First-principles data

We ran r2SCAN meta-GGA on CaRh2IrGa4 (R-3m) and found that its absorption of a small sphere in water (400 to 700 nm) is 18 μm²/μm³ and its absorption of a small sphere in water (700 to 1350 nm) is 5.6 μm²/μm³. We ran r2SCAN meta-GGA on Au3Ga (Cmcm) and found that its absorption of a small sphere in water (400 to 700 nm) is 16 μm²/μm³ and its absorption of a small sphere in water (700 to 1350 nm) is 2.8 μm²/μm³. We ran r2SCAN meta-GGA on EuIn4 (C2/m) and found that its absorption of a small sphere in water (400 to 700 nm) is 11 μm²/μm³ and its absorption of a small sphere in water (700 to 1350 nm) is 3.8 μm²/μm³. We ran r2SCAN meta-GGA on Ca2MgAu2 (P4/mbm) and found that its absorption of a small sphere in water (400 to 700 nm) is 39 μm²/μm³ and its absorption of a small sphere in water (700 to 1350 nm) is 4.8 μm²/μm³. When LuMn6Ge6 (P6/mmm) is calculated with r2SCAN meta-GGA, the absorption of a small sphere in water (400 to 700 nm) is 12 μm²/μm³ and the absorption of a small sphere in water (700 to 1350 nm) is 4.0 μm²/μm³. When Pt3Zn2 (P4/mmm) is calculated with r2SCAN meta-GGA, the absorption of a small sphere in water (400 to 700 nm) is 19 μm²/μm³ and the absorption of a small sphere in water (700 to 1350 nm) is 4.7 μm²/μm³. When Sc4MnPt5 (P4/mmm) is calculated with r2SCAN meta-GGA, the absorption of a small sphere in water (400 to 700 nm) is 30 μm²/μm³ and the absorption of a small sphere in water (700 to 1350 nm) is 5.5 μm²/μm³. We ran r2SCAN meta-GGA on ScMgZnAl (F-43m) and found that its absorption of a small sphere in water (400 to 700 nm) is 12 μm²/μm³ and its absorption of a small sphere in water (700 to 1350 nm) is 6.8 μm²/μm³. We ran r2SCAN meta-GGA on HfAs2 (hafnium diarsenide) (Pnma) and found that its absorption of a small sphere in water (400 to 700 nm) is 8.0 μm²/μm³ and its absorption of a small sphere in water (700 to 1350 nm) is 3.1 μm²/μm³. When Sc4Ag (I4/mmm) is calculated with r2SCAN meta-GGA, the absorption of a small sphere in water (400 to 700 nm) is 24 μm²/μm³ and the absorption of a small sphere in water (700 to 1350 nm) is 7.8 μm²/μm³. When BaSrCu2 (P-6m2) is calculated with r²SCAN+rVV10, the absorption of a small sphere in water (400 to 700 nm) is 39 μm²/μm³ and the absorption of a small sphere in water (700 to 1350 nm) is 7.0 μm²/μm³. We ran r2SCAN meta-GGA on CrCoAs2 (P-3m1) and found that its absorption of a small sphere in water (400 to 700 nm) is 15 μm²/μm³ and its absorption of a small sphere in water (700 to 1350 nm) is 7.8 μm²/μm³. When La4BiTeS2 (Imma) is calculated with r²SCAN+rVV10, the absorption of a small sphere in water (400 to 700 nm) is 14 μm²/μm³ and the absorption of a small sphere in water (700 to 1350 nm) is 16 μm²/μm³. When Sr2AuIn2 (Amm2) is calculated with r2SCAN meta-GGA, the absorption of a small sphere in water (400 to 700 nm) is 27 μm²/μm³ and the absorption of a small sphere in water (700 to 1350 nm) is 6.9 μm²/μm³. When fluorite protactinium(IV) oxide is calculated with r2SCAN meta-GGA, the absorption of a small sphere in water (400 to 700 nm) is 21 μm²/μm³ and the absorption of a small sphere in water (700 to 1350 nm) is 23 μm²/μm³. When RuPtCuSi (F-43m) is calculated with r2SCAN meta-GGA, the absorption of a small sphere in water (400 to 700 nm) is 17 μm²/μm³ and the absorption of a small sphere in water (700 to 1350 nm) is 5.9 μm²/μm³.